compound & space group & case & functional & result \\
\hline
ordered In0.5Al0.5Sb & P3m1 & - & PBEsol & lattice parameter along the a axis 4.470 Å; c lattice constant 7.361 Å \\
Mg2ZnO3 & P-3m1 & In incorporated on the Mg sublattice, on 1 of 8 sublattice sites & r2SCAN & lattice parameter along the a axis 3.049 Å; c lattice constant 7.440 Å; ⟨dNN⟩ (dopant site, 6-fold coordination) 2.211 Å; ΔV_atom/V_atom 5.830 % \\
ZnGeN2 & R3m & Ag incorporated on the Zn sublattice, x_Ag = 14.3% & PBE & lattice parameter along the a axis 3.227 Å; c lattice constant 16.20 Å; ⟨dNN⟩ (dopant site, 4-fold coordination) 2.192 Å; ΔV_atom/V_atom 1.773 % \\
Sn & P6_3/mmc & substitutional P (site 1 of 2), x_P = 3.12% & PBEsol & lattice parameter along the a axis 4.601 Å; c lattice constant 14.96 Å; ⟨dNN⟩ (dopant site, 4-fold coordination) 2.670 Å \\